Relaxed structures from a DFT study of these cases:
- tetrakis(dimethylamido)hafnium adsorbed on a full inhibitor layer of butyl(dimethylamino)dimethylsilane (bound by SiMe2(nBu)(NMe2) + H* → SiC6H15* + C2H7N; 2.5 per nm²) on amorphous HfO2 with 6.7 OH per nm²
- the reaction Hf(NMe2)4 → HfC8H24N4(H)* (in which the surface's O-H bond parts, with what it took from the surface in brackets; Hf(NMe2)4 = tetrakis(dimethylamido)hafnium) at a full inhibitor layer of butyl(dimethylamino)dimethylsilane (bound by SiMe2(nBu)(NMe2) + H* → SiC6H15* + C2H7N; 2.5 per nm²) on amorphous HfO2 with 6.7 OH per nm²
- the reaction O-H* + Hf(NMe2)4 → O-Hf(NMe2)3* + HNMe2 (Hf(NMe2)4 = tetrakis(dimethylamido)hafnium) at a full inhibitor layer of butyl(dimethylamino)dimethylsilane (bound by SiMe2(nBu)(NMe2) + H* → SiC6H15* + C2H7N; 2.5 per nm²) on amorphous HfO2 with 6.7 OH per nm²
- the reaction O-[C6H15Si]* + Hf(NMe2)4 → O-Hf(NMe2)3* + [C6H15Si]NMe2 (Hf(NMe2)4 = tetrakis(dimethylamido)hafnium) at a full inhibitor layer of butyl(dimethylamino)dimethylsilane (bound by SiMe2(nBu)(NMe2) + H* → SiC6H15* + C2H7N; 2.5 per nm²) on amorphous HfO2 with 6.7 OH per nm²
- tetrakis(dimethylamido)hafnium adsorbed on a full inhibitor layer of butyl(dimethylamino)dimethylsilane (bound by SiMe2(nBu)(NMe2) + H* → SiC6H15* + C2H7N; 2.5 per nm²), less one molecule per cell, on amorphous HfO2 with 6.7 OH per nm²
- the reaction O-H* + Hf(NMe2)4 → O-Hf(NMe2)3* + HNMe2 (Hf(NMe2)4 = tetrakis(dimethylamido)hafnium) at a full inhibitor layer of butyl(dimethylamino)dimethylsilane (bound by SiMe2(nBu)(NMe2) + H* → SiC6H15* + C2H7N; 2.5 per nm²), less one molecule per cell, on amorphous HfO2 with 6.7 OH per nm²
- the reaction Hf(NMe2)4 → HfC8H24N4(H)* (in which the surface's O-H bond parts, with what it took from the surface in brackets; Hf(NMe2)4 = tetrakis(dimethylamido)hafnium) at a full inhibitor layer of butyl(dimethylamino)dimethylsilane (bound by SiMe2(nBu)(NMe2) + H* → SiC6H15* + C2H7N; 2.5 per nm²), less one molecule per cell, on amorphous HfO2 with 6.7 OH per nm²
- the reaction O-[C6H15Si]* + Hf(NMe2)4 → O-Hf(NMe2)3* + [C6H15Si]NMe2 (Hf(NMe2)4 = tetrakis(dimethylamido)hafnium) at a full inhibitor layer of butyl(dimethylamino)dimethylsilane (bound by SiMe2(nBu)(NMe2) + H* → SiC6H15* + C2H7N; 2.5 per nm²), less one molecule per cell, on amorphous HfO2 with 6.7 OH per nm²

They can include metastable forms and reference structures, such as a clean host or a free molecule. Learned potentials proposed many of the starting structures, and made any amorphous part.

A slab (C26H80Hf29N4O63Si3), relaxed in r2SCAN+rVV10 with the first 49 atoms held:
205
Lattice="11.0452 0 0 -0.3012 10.8186 0 0 0 35" pbc="T T F"
H 3.936 6.808 6
O 4.147 7.473 6.655
H 0.503 1.544 7.021
H 2.618 3.776 7.005
O 1.034 0.885 7.479
O 1.971 3.436 7.627
H 6.892 8.544 7.691
O 1.544 9.102 7.87
O 9.528 8.735 8.066
Hf 3.057 7.979 8.209
H 4.377 10.627 8.22
O 2.018 6.307 8.3
O 4.565 9.685 8.311
O 6.901 8.257 8.61
Hf -0.088 9.996 8.559
O 10.165 4.413 8.75
Hf 2.333 1.742 8.914
O 4.261 1.958 8.916
Hf 1.026 4.792 8.981
H 6.879 6.044 8.958
O 9.872 0.572 9.287
O 6.962 5.309 9.578
O 7.571 2.533 9.751
Hf 8.725 8.243 9.782
O 1.72 0.124 9.932
Hf 5.617 9.168 10.042
O 1.548 3.061 10.13
Hf 8.717 4.309 10.109
O 3.958 7.954 10.117
Hf 5.618 2.347 10.356
O 9.403 6.454 10.389
O 10.53 9.066 10.431
O 5.564 0.263 10.567
Hf 8.797 1.012 10.78
O 7.66 9.826 10.836
O 0.983 5.385 10.872
O 5.046 4.194 10.951
O 6.887 7.56 10.973
O 9.74 2.813 11.216
Hf 6.206 5.764 11.69
O 1.466 8.172 11.661
Hf 0.733 10.249 11.7
Hf -0.152 6.857 11.828
Hf 0.517 3.438 11.92
O 7.726 4.499 11.956
O 4.279 2.079 12.061
O 6.846 1.814 12.203
Hf 3.387 7.977 12.179
O 5.192 9.052 12.168
O 9.97 0.177 12.26
O 0.998 1.495 12.349
O 4.18 6.13 12.359
Hf 5.158 0.302 12.64
O 10.286 5.042 12.604
O 2.781 10.194 12.566
Hf 7.379 8.692 12.75
Hf 4.044 3.945 12.824
O 9.412 8.105 12.801
O 2.067 4.044 13.147
O 6.76 6.892 13.472
O 6.704 10.466 13.487
Hf 7.464 3.159 13.59
O 5.802 4.338 13.634
O 0.447 9.91 13.731
O 0.407 6.863 13.915
Hf 10.774 1.069 13.987
O -0.05 3.155 14.208
O 3.007 8.11 14.242
O 8.85 1.758 14.284
O 4.465 0.048 14.549
Hf 10.257 5.146 14.591
O 3.847 2.747 14.718
Hf 10.15 8.617 14.742
O 8.299 4.717 14.844
Hf 2.245 10.103 14.763
O 7.927 8.762 14.857
O 6.511 1.887 15.005
H 5.704 5.015 15.019
Hf 7.876 0.169 15.149
O 1.554 1.221 15.061
Hf 1.885 3.332 15.085
O 3.216 5.186 15.201
Hf 7.491 6.691 15.391
Hf 1.928 6.816 15.357
O 9.605 10.533 15.384
O 9.523 6.845 15.609
O 0.777 5.014 15.845
Hf 4.795 1.486 15.938
O 5.824 5.492 15.914
O 0.988 8.634 15.864
O 6.453 0.027 16.685
O 3.347 0.069 16.77
H 8.244 2.371 16.959
Hf 4.178 4.92 17
H 5.952 9.968 17.036
O 2.754 3.31 17.071
O 3.035 6.745 17.147
O 7.13 7.451 17.195
H 0.316 0.285 17.292
O 5.332 3.089 17.265
H 6.284 3.24 17.297
H 7.949 4.787 17.417
H 10.159 3.719 17.819
H 0.75 1.867 17.919
H 2.269 3.218 17.898
H 9.799 9.026 17.948
H 9.274 1.369 18.002
C 8.601 2.231 17.989
H 2.934 7.245 17.962
C 0.842 0.795 18.103
Si 2.569 0.106 18.236
H 9.918 6.179 18.209
H 1.387 8.615 18.297
C 8.358 4.709 18.434
C 9.293 3.504 18.46
H 8.403 9.978 18.469
H 7.736 1.986 18.613
Si 7.916 7.54 18.624
C 8.987 9.075 18.68
C 9.024 6.028 18.83
C 2.054 9.209 18.924
H 0.307 0.571 19.029
O 4.165 5.134 18.98
H 3.024 8.718 19.038
H 5.198 10.804 19.026
H 3.953 2.007 19.127
H 7.493 4.512 19.084
H 1.163 4.801 19.2
C 3.645 1.017 19.486
H 9.69 3.369 19.472
H 9.449 9.205 19.665
H 5.979 8.474 19.831
C 4.89 0.221 19.908
H 1.7 3.235 19.854
H 9.379 5.966 19.867
H 5.973 6.71 19.866
H 1.62 9.284 19.926
C 6.612 7.591 19.954
C 1.648 4.31 20.053
H 4.28 10.078 20.333
H 3.018 1.198 20.372
Si 3.331 5.077 20.388
H 6.119 1.885 20.498
H 2.212 7.289 20.591
H 7.297 10.639 20.554
H -0.021 1.873 20.688
C 5.77 0.936 20.926
H 0.978 4.433 20.909
H 6.245 4.504 20.9
H 7.031 7.616 20.964
H 9.901 0.568 21.111
C 3.015 6.77 21.112
H 3.899 7.412 21.103
C 6.952 0.098 21.39
H 4.281 3.051 21.445
C 10.437 1.433 21.504
H 9.666 7.582 21.537
C 4.28 4.116 21.688
H 5.16 1.203 21.794
H 9.691 2.189 21.8
C 5.716 4.616 21.855
H 6.308 9.992 21.86
H 8.461 4.277 22.029
H 0.303 7.933 21.969
H 7.563 0.635 22.12
H 5.713 5.694 22.061
H 2.698 6.651 22.153
H 1.788 2.474 22.358
C 10.361 7.706 22.381
N 0.23 1.048 22.611
H 3.737 4.212 22.639
H 3.244 0.217 22.691
H 3.722 9.445 22.694
H 6.527 2.843 22.77
C 6.527 3.923 22.944
H 10.427 6.729 22.888
C 7.96 4.441 22.988
H 7.861 8.348 23.031
C 1.043 2.147 23.098
H 7.981 5.517 23.183
N 9.922 8.756 23.278
C 3.205 10.185 23.326
H 0.432 3.024 23.369
H 8.553 3.95 23.763
C 8.612 8.47 23.826
H 6.042 4.077 23.914
N 2.02 9.627 23.934
Hf 0.093 10.284 23.863
H 1.599 1.854 24.002
H 3.933 10.536 24.075
H 2.843 7.692 24.177
H 8.613 7.54 24.417
H 8.28 9.28 24.479
H 9.424 1.455 24.811
C 2.316 8.469 24.751
H 1.393 8.016 25.134
H 2.948 8.719 25.617
N 10.767 0.093 25.683
C 9.739 1.106 25.8
H 8.846 0.722 26.317
H 10.089 1.983 26.367
H 0.66 9.707 26.878
C -0.128 10.458 26.98
H 0.581 0.465 27.582
H 10.098 10.007 27.561

A slab (C26H80Hf29N4O63Si3), relaxed in r2SCAN+rVV10 with the first 49 atoms held:
205
Lattice="11.0452 0 0 -0.3012 10.8186 0 0 0 35" pbc="T T F"
H 3.936 6.808 6
O 4.147 7.473 6.655
H 0.503 1.544 7.021
H 2.618 3.776 7.005
O 1.034 0.885 7.479
O 1.971 3.436 7.627
H 6.892 8.544 7.691
O 1.544 9.102 7.87
O 9.528 8.735 8.066
Hf 3.057 7.979 8.209
H 4.377 10.627 8.22
O 2.018 6.307 8.3
O 4.565 9.685 8.311
O 6.901 8.257 8.61
Hf -0.088 9.996 8.559
O 10.165 4.413 8.75
Hf 2.333 1.742 8.914
O 4.261 1.958 8.916
Hf 1.026 4.792 8.981
H 6.879 6.044 8.958
O 9.872 0.572 9.287
O 6.962 5.309 9.578
O 7.571 2.533 9.751
Hf 8.725 8.243 9.782
O 1.72 0.124 9.932
Hf 5.617 9.168 10.042
O 1.548 3.061 10.13
Hf 8.717 4.309 10.109
O 3.958 7.954 10.117
Hf 5.618 2.347 10.356
O 9.403 6.454 10.389
O 10.53 9.066 10.431
O 5.564 0.263 10.567
Hf 8.797 1.012 10.78
O 7.66 9.826 10.836
O 0.983 5.385 10.872
O 5.046 4.194 10.951
O 6.887 7.56 10.973
O 9.74 2.813 11.216
Hf 6.206 5.764 11.69
O 1.466 8.172 11.661
Hf 0.733 10.249 11.7
Hf -0.152 6.857 11.828
Hf 0.517 3.438 11.92
O 7.726 4.499 11.956
O 4.279 2.079 12.061
O 6.846 1.814 12.203
Hf 3.387 7.977 12.179
O 5.192 9.052 12.168
O 9.972 0.178 12.258
O 1 1.497 12.35
O 4.179 6.128 12.356
Hf 5.158 0.301 12.639
O 10.285 5.041 12.602
O 2.783 10.194 12.563
Hf 4.044 3.945 12.826
O 9.41 8.106 12.801
Hf 7.378 8.689 12.752
O 2.067 4.041 13.148
O 6.76 6.89 13.472
O 6.705 10.464 13.488
Hf 7.467 3.158 13.59
O 5.802 4.333 13.635
O 0.447 9.911 13.73
O 0.405 6.864 13.91
Hf 10.777 1.07 13.987
O -0.049 3.156 14.21
O 3.009 8.113 14.24
O 8.851 1.757 14.282
O 4.466 0.047 14.547
Hf 10.257 5.146 14.588
O 3.849 2.748 14.735
Hf 10.151 8.616 14.741
O 8.299 4.715 14.845
Hf 2.245 10.103 14.762
O 7.925 8.759 14.863
O 6.514 1.887 15.011
H 5.709 5.007 15.01
Hf 7.878 0.167 15.15
O 1.554 1.223 15.063
Hf 1.888 3.336 15.09
O 3.22 5.191 15.191
Hf 7.494 6.686 15.393
Hf 1.928 6.814 15.351
O 9.605 10.532 15.381
O 9.525 6.844 15.608
O 0.777 5.019 15.842
Hf 4.802 1.477 15.941
O 5.828 5.483 15.908
O 0.985 8.633 15.86
O 6.456 0.023 16.687
O 3.345 0.052 16.767
H 8.226 2.385 16.95
Hf 4.186 4.928 16.997
H 5.957 9.966 17.044
O 2.733 3.346 17.087
O 3.031 6.745 17.138
O 7.138 7.418 17.211
H 0.309 0.282 17.291
O 5.31 3.079 17.283
H 6.262 3.22 17.357
H 7.941 4.767 17.458
H 10.176 3.707 17.766
H 9.287 1.356 17.937
H 0.782 1.861 17.896
H 2.222 3.299 17.903
H 9.79 9.008 17.858
C 8.619 2.222 17.963
H 2.94 7.25 17.95
C 0.845 0.791 18.096
Si 2.562 0.078 18.231
H 9.955 6.151 18.168
H 1.376 8.585 18.276
C 9.332 3.483 18.432
H 8.419 9.957 18.444
C 8.398 4.688 18.455
H 7.776 1.968 18.614
Si 7.957 7.513 18.623
C 9.016 9.057 18.631
C 9.079 6.011 18.815
C 2.031 9.179 18.916
H 0.3 0.595 19.022
O 4.231 5.212 18.967
H 5.191 10.769 19.011
H 3.938 1.97 19.107
H 7.565 4.49 19.145
H 2.996 8.686 19.056
H 1.199 4.912 19.246
H 9.763 3.33 19.428
C 3.641 0.982 19.478
H 9.53 9.194 19.587
H 9.46 5.965 19.844
C 4.893 0.197 19.896
H 1.763 3.337 19.858
H 6.003 8.363 19.88
H 1.573 9.253 19.907
H 6.122 6.607 19.97
C 6.703 7.532 20.002
C 1.715 4.411 20.072
H 4.293 10.056 20.335
H 3.018 1.166 20.365
H 6.132 1.867 20.449
Si 3.418 5.147 20.388
H 7.289 10.607 20.472
H 9.752 1.09 20.726
H 2.253 7.316 20.784
C 5.79 0.923 20.893
H 0.193 2.033 20.959
H 1.075 4.515 20.954
H 7.163 7.621 20.988
H 4.22 3.021 21.146
H 3.989 7.502 21.066
H 6.349 4.463 21.167
C 3.142 6.822 21.179
C 6.979 0.083 21.33
H 0.18 0.298 21.302
C 10.629 1.22 21.381
C 4.272 4.012 21.602
H 5.199 1.2 21.773
H 6.344 9.983 21.82
H 9.02 9.446 21.852
H 7.624 0.618 22.032
C 5.71 4.29 22.043
H 9.613 7.782 22.032
H 8.602 2.716 22.301
H 2.982 6.674 22.251
H 3.031 9.954 22.316
H 6.117 3.395 22.532
H 3.627 3.958 22.491
H 5.575 6.393 22.51
H 10.118 3.579 22.578
C 9.185 8.643 22.572
H 3.11 1.591 22.676
N 10.254 1.474 22.756
H 7.996 5.707 22.752
C 9.525 2.708 22.903
H 8.199 8.328 22.945
C 5.856 5.461 23.008
C 2.634 9.818 23.336
H 2.106 8.863 23.358
C 7.269 5.574 23.559
N 10.048 9.086 23.64
N 2.051 0.076 23.716
C 2.71 1.365 23.674
H 5.148 5.33 23.836
H 2.01 2.172 23.93
H 9.247 2.864 23.947
Hf 0.043 0.122 24.027
H 3.502 9.744 24.009
H 7.547 4.669 24.105
H 10.8 7.17 24.14
H 7.372 6.42 24.241
H 3.55 1.423 24.385
C 10.307 8.037 24.606
H 9.384 7.672 25.08
H -0.08 8.398 25.405
H 8.716 0.104 25.624
N 10.712 0.696 25.939
C 9.356 0.509 26.418
H 1.556 1.334 26.576
H 8.905 1.456 26.751
C 0.54 1.224 26.961
H 0.203 2.21 27.316
H 9.01 10.626 27.264
H 0.583 0.562 27.84

A slab (C26H80Hf29N4O63Si3), relaxed in r2SCAN+rVV10 with the first 49 atoms held:
205
Lattice="11.0452 0 0 -0.3012 10.8186 0 0 0 35" pbc="T T F"
H 3.936 6.808 6
O 4.147 7.473 6.655
H 0.503 1.544 7.021
H 2.618 3.776 7.005
O 1.034 0.885 7.479
O 1.971 3.436 7.627
H 6.892 8.544 7.691
O 1.544 9.102 7.87
O 9.528 8.735 8.066
Hf 3.057 7.979 8.209
H 4.377 10.627 8.22
O 2.018 6.307 8.3
O 4.565 9.685 8.311
O 6.901 8.257 8.61
Hf -0.088 9.996 8.559
O 10.165 4.413 8.75
Hf 2.333 1.742 8.914
O 4.261 1.958 8.916
Hf 1.026 4.792 8.981
H 6.879 6.044 8.958
O 9.872 0.572 9.287
O 6.962 5.309 9.578
O 7.571 2.533 9.751
Hf 8.725 8.243 9.782
O 1.72 0.124 9.932
Hf 5.617 9.168 10.042
O 1.548 3.061 10.13
Hf 8.717 4.309 10.109
O 3.958 7.954 10.117
Hf 5.618 2.347 10.356
O 9.403 6.454 10.389
O 10.53 9.066 10.431
O 5.564 0.263 10.567
Hf 8.797 1.012 10.78
O 7.66 9.826 10.836
O 0.983 5.385 10.872
O 5.046 4.194 10.951
O 6.887 7.56 10.973
O 9.74 2.813 11.216
Hf 6.206 5.764 11.69
O 1.466 8.172 11.661
Hf 0.733 10.249 11.7
Hf -0.152 6.857 11.828
Hf 0.517 3.438 11.92
O 7.726 4.499 11.956
O 4.279 2.079 12.061
O 6.846 1.814 12.203
Hf 3.387 7.977 12.179
O 5.192 9.052 12.168
O 9.974 0.177 12.257
O 1.001 1.498 12.352
O 4.18 6.129 12.359
Hf 5.156 0.301 12.64
O 10.285 5.042 12.604
O 2.782 10.194 12.565
Hf 4.043 3.944 12.824
O 9.411 8.107 12.801
Hf 7.378 8.689 12.751
O 2.065 4.048 13.149
O 6.759 6.89 13.471
O 6.706 10.464 13.484
Hf 7.464 3.16 13.589
O 5.8 4.334 13.633
O 0.447 9.91 13.731
O 0.406 6.865 13.915
Hf 10.776 1.071 13.988
O -0.05 3.156 14.212
O 3.007 8.11 14.241
O 8.851 1.759 14.277
O 4.464 0.049 14.547
Hf 10.257 5.147 14.592
O 3.842 2.745 14.718
Hf 10.149 8.617 14.742
O 8.299 4.716 14.848
Hf 2.243 10.104 14.765
O 7.926 8.758 14.86
O 6.513 1.887 15.003
H 5.696 5.015 15.024
Hf 7.878 0.17 15.144
O 1.552 1.22 15.064
Hf 1.885 3.335 15.088
O 3.216 5.187 15.207
Hf 7.491 6.687 15.392
Hf 1.927 6.817 15.358
O 9.605 10.533 15.381
O 9.524 6.845 15.61
O 0.774 5.017 15.848
Hf 4.798 1.488 15.936
O 5.819 5.493 15.916
O 0.989 8.636 15.866
O 6.453 0.019 16.673
O 3.35 0.078 16.768
H 8.257 2.396 16.918
Hf 4.173 4.923 17.009
H 5.948 9.959 17.018
O 2.746 3.32 17.077
O 3.036 6.751 17.149
O 7.132 7.425 17.205
O 5.33 3.093 17.262
H 6.282 3.248 17.293
H 0.314 0.25 17.389
H 7.928 4.772 17.455
H 10.163 3.716 17.827
H 9.276 1.361 17.943
H 0.785 1.869 17.867
C 8.604 2.225 17.947
H 2.261 3.241 17.905
H 9.82 8.963 17.903
H 2.926 7.247 17.965
C 0.87 0.817 18.141
Si 2.601 0.124 18.249
H 9.919 6.156 18.209
H 1.437 8.632 18.313
H 8.424 9.949 18.358
C 9.296 3.483 18.459
C 8.36 4.689 18.463
H 7.734 1.966 18.558
Si 7.926 7.527 18.629
C 9.005 9.059 18.629
C 9.033 6.012 18.843
H 5.587 0.122 18.914
C 2.115 9.222 18.934
O 4.143 5.126 18.99
H 3.092 8.736 19.012
H 0.358 0.683 19.098
H 3.959 2.057 19.099
H 7.511 4.49 19.133
H 1.096 4.76 19.299
C 3.704 1.053 19.461
H 9.692 3.315 19.468
H 9.461 9.25 19.604
C 4.997 0.305 19.82
H 5.99 8.479 19.817
H 1.73 3.196 19.864
H 9.4 5.956 19.877
H 5.98 6.716 19.88
H 1.71 9.265 19.948
C 6.621 7.597 19.961
C 1.646 4.262 20.104
H 4.447 10.138 20.23
H 7.752 0.061 20.325
H 3.114 1.207 20.375
H 6.141 2.023 20.42
Si 3.317 5.072 20.405
H 2.133 7.254 20.671
C 5.875 1.039 20.826
H 1.02 4.322 21.001
H 3.862 7.443 20.986
H 7.027 7.636 20.974
H 6.268 4.576 21.141
C 3.006 6.776 21.115
C 7.134 0.27 21.203
H 10.335 0.751 21.246
H 0.92 1.436 21.437
H 4.297 3.057 21.434
H 0.388 10.497 21.397
H 9.458 7.754 21.461
H 5.289 1.232 21.73
C 4.24 4.11 21.718
H 6.58 10.129 21.662
C 0.255 0.62 21.765
H 7.745 0.83 21.917
C 5.638 4.642 22.038
H 2.813 6.695 22.188
H 5.585 5.711 22.282
H 0.167 6.296 22.346
H 8.991 9.209 22.364
H 3.125 0.094 22.478
C 9.318 8.17 22.471
H 3.948 9.54 22.467
H 3.618 4.143 22.625
H 8.362 4.431 22.6
H 6.417 2.851 22.942
H 8.494 7.607 22.937
C 3.37 10.214 23.12
N 0.097 0.588 23.202
C 6.335 3.915 23.185
N 10.534 8.087 23.248
H 9.537 1.961 23.271
C -0.027 6.727 23.342
H 0.093 2.686 23.48
C 7.715 4.487 23.482
C 10.533 1.794 23.71
H 4.098 10.801 23.703
H 7.645 5.54 23.768
H 10.293 6.071 23.847
H 0.911 6.685 23.904
N 2.463 9.484 23.973
H 5.707 3.977 24.081
Hf 0.429 9.688 24.08
H 3.703 7.786 24.248
H 8.213 3.953 24.294
H 10.415 1.734 24.795
C 3.167 8.555 24.829
H 2.472 8.041 25.502
H 3.914 9.066 25.457
N -0.079 9.698 26.041
H 9.508 8.204 26.101
H 1.675 0.377 26.316
C 10.016 8.896 26.775
C 0.643 10.619 26.897
H 9.251 9.519 27.264
H 0.269 0.519 27.387
H 10.505 8.306 27.566
H 1.198 10.093 27.69

A slab (C18H56Hf28O63Si3), relaxed in r2SCAN+rVV10 with the first 49 atoms held:
168
Lattice="11.0452 0 0 -0.3012 10.8186 0 0 0 32.5" pbc="T T F"
H 3.936 6.808 6
O 4.147 7.473 6.655
H 0.503 1.544 7.021
H 2.618 3.776 7.005
O 1.034 0.885 7.479
O 1.971 3.436 7.627
H 6.892 8.544 7.691
O 1.544 9.102 7.869
O 9.528 8.735 8.066
Hf 3.057 7.979 8.209
H 4.377 10.627 8.22
O 2.018 6.307 8.3
O 4.565 9.685 8.312
O 6.901 8.257 8.61
Hf -0.088 9.996 8.559
O 10.165 4.413 8.75
Hf 2.333 1.742 8.914
O 4.261 1.958 8.916
Hf 1.026 4.792 8.981
H 6.879 6.044 8.958
O 9.872 0.572 9.287
O 6.962 5.309 9.578
O 7.571 2.533 9.751
Hf 8.725 8.243 9.782
O 1.72 0.124 9.932
Hf 5.617 9.168 10.042
O 1.548 3.061 10.13
Hf 8.717 4.309 10.109
O 3.958 7.954 10.117
Hf 5.618 2.347 10.356
O 9.403 6.454 10.389
O 10.53 9.066 10.431
O 5.564 0.263 10.567
Hf 8.797 1.012 10.78
O 7.66 9.826 10.836
O 0.983 5.385 10.872
O 5.046 4.194 10.951
O 6.887 7.56 10.973
O 9.74 2.813 11.216
Hf 6.206 5.764 11.69
O 1.466 8.172 11.661
Hf 0.733 10.249 11.7
Hf -0.152 6.857 11.828
Hf 0.517 3.438 11.92
O 7.726 4.499 11.956
O 4.279 2.079 12.061
O 6.846 1.814 12.203
Hf 3.387 7.977 12.179
O 5.192 9.052 12.168
O 9.975 0.176 12.258
O 1.001 1.497 12.353
O 4.179 6.129 12.358
Hf 5.153 0.3 12.64
O 10.287 5.042 12.604
O 2.783 10.195 12.565
Hf 4.044 3.945 12.824
O 9.412 8.106 12.802
Hf 7.378 8.691 12.75
O 2.066 4.045 13.149
O 6.759 6.891 13.471
O 6.703 10.464 13.485
Hf 7.465 3.159 13.587
O 5.801 4.337 13.634
O 0.449 9.91 13.732
O 0.409 6.865 13.915
Hf 10.777 1.07 13.988
O -0.048 3.156 14.213
O 3.008 8.111 14.242
O 8.851 1.758 14.273
O 4.463 0.047 14.551
Hf 10.259 5.147 14.591
O 3.845 2.744 14.719
Hf 10.15 8.617 14.742
O 8.301 4.716 14.843
Hf 2.241 10.106 14.77
O 7.927 8.76 14.859
O 6.514 1.888 15.004
H 5.7 5.017 15.019
Hf 7.879 0.171 15.143
O 1.552 1.22 15.069
Hf 1.887 3.335 15.089
O 3.219 5.186 15.203
Hf 7.494 6.686 15.389
Hf 1.931 6.817 15.357
O 9.606 10.534 15.381
O 9.526 6.844 15.609
O 0.779 5.018 15.846
Hf 4.799 1.486 15.937
O 5.823 5.495 15.913
O 0.992 8.637 15.867
O 6.456 0.019 16.674
O 3.348 0.083 16.778
H 8.309 2.421 16.859
Hf 4.179 4.924 17.006
H 5.955 9.958 17.02
O 2.751 3.322 17.079
O 3.042 6.751 17.146
O 7.147 7.429 17.203
O 5.337 3.094 17.26
H 6.289 3.25 17.27
H 7.985 4.784 17.41
H 0.295 0.242 17.467
H 10.202 3.713 17.824
H 9.285 1.364 17.901
H 0.798 1.867 17.885
C 8.626 2.237 17.893
H 2.269 3.24 17.909
H 9.906 8.912 17.876
H 2.939 7.249 17.962
C 0.88 0.822 18.186
H 9.961 6.15 18.226
Si 2.607 0.117 18.263
H 1.45 8.623 18.298
H 8.537 9.94 18.317
C 9.319 3.481 18.434
C 8.391 4.692 18.427
H 7.738 1.985 18.48
Si 7.971 7.532 18.61
C 9.087 9.034 18.592
C 9.058 6.006 18.835
H 5.565 0.059 18.906
C 2.112 9.213 18.935
O 4.154 5.128 18.986
H 3.087 8.73 19.038
H 3.966 2.037 19.119
H 7.524 4.49 19.071
H 0.399 0.721 19.164
H 1.139 4.699 19.335
H 9.691 3.3 19.449
C 3.714 1.033 19.479
H 9.541 9.212 19.572
C 5.012 0.289 19.824
H 6.095 8.553 19.838
H 1.782 3.151 19.933
H 9.397 5.946 19.877
H 6.032 6.793 19.914
H 1.677 9.26 19.937
C 6.702 7.654 19.969
H 7.793 0.152 20.118
C 1.695 4.22 20.149
H 6.122 2.058 20.309
H 4.473 10.144 20.288
H 3.131 1.183 20.399
Si 3.357 5.055 20.416
H 2.162 7.227 20.639
C 5.933 1.072 20.752
H 6.298 4.46 20.848
C 7.253 0.372 21.041
H 1.072 4.304 21.045
H 3.87 7.425 21.044
H 7.142 7.687 20.968
C 3.014 6.752 21.124
H 4.336 3.058 21.489
H 6.792 10.243 21.56
H 7.901 0.991 21.667
H 5.406 1.259 21.693
C 4.354 4.129 21.703
C 5.8 4.614 21.812
H 8.532 4.053 21.881
H 5.82 5.697 21.981
H 2.77 6.652 22.186
H 3.842 4.253 22.667
H 6.542 2.855 22.808
C 8.093 4.349 22.838
C 6.626 3.941 22.903
H 8.203 5.434 22.925
H 8.682 3.889 23.634
H 6.207 4.195 23.883
